{"compound": "MgSc₃Pt₂", "space_group": "P4/mmm", "method": "PBEsol", "heat of formation [eV/atom]": -0.8}
{"compound": "ordered Si₀.₅Ge₀.₅S₂", "space_group": "C2", "method": "MACE-MPA-0 (machine-learned potential)", "bulk modulus B_0 [GPa]": 23}
{"compound": "Ca3P2", "space_group": "P63/mmc", "method": "GW (G0W0@r2SCAN)", "calculated bandgap energy [eV]": 2.7}
{"compound": "IrNiCu₅", "space_group": "Cm", "method": "r²SCAN", "average DOS within approximately ±0.2 eV of the Fermi level [states/eV per atom]": 0.564}
{"compound": "Ba₂AuO₂Br", "space_group": "R3̄m", "method": "vdW-DF", "calculated bandgap energy [eV]": 2.6}
{"compound": "NiPtF6", "space_group": "P312", "method": "r²SCAN", "net magnetization [Bohr magnetons per atom]": 0.2, "experiment": "NiPtF6 (LiSbF6 type, R-3): saturation moment per atom 0.136 μB (4.2 K, magnetization vs 1/H)"}
{"compound": "Ta₆Pd₇", "space_group": "R3̄m", "method": "PET-OMat-S (machine-learned potential)", "heat of formation [eV/atom]": -0.2}
{"compound": "HgZn₃Se₂Te₂", "space_group": "Pmm2", "method": "PBEsol", "Θ_D (elastic) [K]": 206.5}